Simulation summary

Formula & System & Method & Remark & Surface formation energy [J/m²] \\
\hline
full-Heusler FeCo2Ge (110) & film thickness 8.0 Å & PBE & doubtful: it includes the strain energy of another functional's geometry & 1.68 \\